| crystal | case | method | remark | ΔBE(Zn 2p) relative to the Zn mean in the defect-free film [eV] |
|---|---|---|---|---|
| amorphous oxide of In and Zn in the atomic ratio 1:3 | Zn atom (with a share of the trapped electrons; neighbours O at 1.95, 2.02 and 2.12 Å; nearest metal Zn at 2.48 Å; 1.62 Å from the defect) at an O vacancy (charge 0; the missing O was bonded to 4 Zn; nearest metals Zn at 1.6 Å, Zn at 1.8 Å, Zn at 1.9 Å, Zn at 2.1 Å and Zn at 3.5 Å) | HSE06 ΔSCF on r²SCAN geometries | not checked against measurements; a learned potential made the glass | 0.15 |
| amorphous In-Ga-Zn oxide (In:Ga:Zn = 2:1:2) | Zn atom (neighbours O at 1.90, 1.94 and 2.06 Å; H at 1.60 Å; nearest metal Ga at 2.93 Å; 1.6 Å from the defect) at interstitial H (charge -1; as H on metal; nearest metals Zn at 1.6 Å, Ga at 1.8 Å, In at 2.8 Å, In at 3.1 Å and In at 3.3 Å) | HSE06 ΔSCF on r²SCAN geometries | not checked against measurements; a learned potential made the glass; usually not the lowest form at this charge; without the cell's charged background, about 0.2 eV higher per unit of positive charge | -0.14 |